DFT results

| crystal | space group | system | functional | remark | work function φ [eV] |
|---|---|---|---|---|---|
| BaIn3Bi | - | slab cut parallel to the (100) plane, around 7 angstroms thick, outermost indium swapped out for lead | GGA-PBEsol | - | 3.33 |
| Zr2O(11-20) slab | No. 164 | d_slab = 6.5 Å | HSE12 | - | 2.74 |
| Zr2PdH2 | - | (100) film, about 8 Å thick, with F for the outermost H | GGA-PBEsol | - | 3.69 |
| CuSn2 | Pnma | (100) surface, 10.7 Å film | r²SCAN | - | 4.40 |
| ZrRh5Al4 | - | slab cut parallel to the (101) plane, ca. 9 Å thick, in the ordered crystal's own setting | optPBE-vdW | - | 4.11 |
| Hf4TiZn5(1 1 0) slab | No. 123 | d_slab = 4.6 Å | HISS+SOC | doubtful | 4.26 |
| Sc3Pt2Sn3 | P-62m | (10-10) surface, 19.3 Å film | r²SCAN | - | 3.88 |
| MgPdAu6 | Fmmm | (110) surface, 11.7 Å film | MGGAC | - | 4.83 |